Task: estimate the MACE-MPA-0 (machine-learned potential) result for ordered AlP₀.₅As₀.₅ [No. 160].
Answer: second-order elastic constant C44 34.75 GPa

Q: What does MACE-MPA-0 (machine-learned potential) give for AuZn₃ [No. 187]?
A: The second-order elastic constant C44 is 30.11 GPa, the Poisson's ratio (Hill) is 0.370, the speed of sound (longitudinal, polycrystalline) is 3.230 km s⁻¹, the transverse elastic wave velocity in the polycrystal is 1.466 km s⁻¹ and the Debye temperature from elastic wave velocities is 195.9 K.

Q: What does MACE-MPA-0+D3(BJ) (machine-learned potential) give for yttrium indium oxide [No. 155]?
A: The second-order elastic constant C44 is 57.69 GPa, the Poisson's ratio (Hill) is 0.334, the speed of sound (longitudinal, polycrystalline) is 6.111 km s⁻¹, the transverse elastic wave velocity in the polycrystal is 3.049 km s⁻¹ and the Debye temperature from elastic wave velocities is 423.0 K.

Task: estimate the PET-OMat-S+D3(BJ) (machine-learned potential) result for Al₄TeSe₂S [No. 160].
Answer: second-order elastic constant C44 8.66 GPa and Poisson's ratio (Hill) 0.237

Q: What does MACE-MPA-0 (machine-learned potential) give for Co₂GaAl₂ [No. 156]?
A: The second-order elastic constant C44 is 64.84 GPa.

Task: estimate the DFT-PBE result for L12 NbCo₃ [No. 221].
Answer: second-order elastic constant C44 167.8 GPa, Poisson's ratio (Hill) 0.265, speed of sound (longitudinal, polycrystalline) 6.734 km s⁻¹, transverse elastic wave velocity in the polycrystal 3.806 km s⁻¹ and Debye temperature from elastic wave velocities 550.8 K

Q: What does MACE-MPA-0 (machine-learned potential) give for MgGeN2 [P3m1]?
A: The second-order elastic constant C44 is 53.96 GPa, the Poisson's ratio (Hill) is 0.277, the speed of sound (longitudinal, polycrystalline) is 7.271 km s⁻¹, the transverse elastic wave velocity in the polycrystal is 4.039 km s⁻¹ and the Debye temperature from elastic wave velocities is 577.1 K.

Q: What does PET-OMat-S (machine-learned potential) give for Ag4Te3 [R-3m]?
A: The second-order elastic constant C44 is 19.70 GPa.

Task: estimate the MACE-MPA-0 (machine-learned potential) result for Ba₄MoWCr₂O₁₂ [No. 139] (remark: not the ground state).
Answer: second-order elastic constant C44 83.45 GPa, Poisson's ratio (Hill) 0.268, speed of sound (longitudinal, polycrystalline) 5.859 km s⁻¹, transverse elastic wave velocity in the polycrystal 3.298 km s⁻¹ and Debye temperature from elastic wave velocities 456.0 K

Q: What does MACE-MPA-0 (machine-learned potential) give for AuAg3In2 [P-6m2]?
A: The second-order elastic constant C44 is 4.71 GPa.

Task: estimate the DFT-PBE result for LiAg2Cd [Fm-3m].
Answer: second-order elastic constant C44 31.73 GPa and Poisson's ratio (Hill) 0.419

Task: estimate the PET-OMat-S (machine-learned potential) result for V4P2O [P-6m2].
Answer: second-order elastic constant C44 62.97 GPa

Task: estimate the PET-OMAD-S+D3(BJ) (machine-learned potential) result for KSnSb [No. 186].
Answer: second-order elastic constant C44 18.76 GPa, Poisson's ratio (Hill) 0.261, speed of sound (longitudinal, polycrystalline) 3.072 km s⁻¹, transverse elastic wave velocity in the polycrystal 1.746 km s⁻¹ and Debye temperature from elastic wave velocities 179.5 K

Q: What does MACE-MPA-0 (machine-learned potential) give for W₄GaAlC₂ [No. 187]?
A: The second-order elastic constant C44 is 119.3 GPa, the Poisson's ratio (Hill) is 0.312, the speed of sound (longitudinal, polycrystalline) is 5.022 km s⁻¹, the transverse elastic wave velocity in the polycrystal is 2.623 km s⁻¹ and the Debye temperature from elastic wave velocities is 370.0 K.

Q: What does MACE-MPA-0 (machine-learned potential) give for HfTaNbC₃ [No. 156]?
A: The second-order elastic constant C44 is 229.0 GPa, the Poisson's ratio (Hill) is 0.240, the speed of sound (longitudinal, polycrystalline) is 7.242 km s⁻¹, the transverse elastic wave velocity in the polycrystal is 4.238 km s⁻¹ and the Debye temperature from elastic wave velocities is 617.4 K.

Q: What does SevenNet-l3i5 (machine-learned potential) give for YGaO₃ [No. 185] (using the ScGaO₃ cell parameters)?
A: The second-order elastic constant C44 is 90.94 GPa, the Poisson's ratio (Hill) is 0.376, the speed of sound (longitudinal, polycrystalline) is 7.398 km s⁻¹, the transverse elastic wave velocity in the polycrystal is 3.300 km s⁻¹ and the Debye temperature from elastic wave velocities is 495.0 K.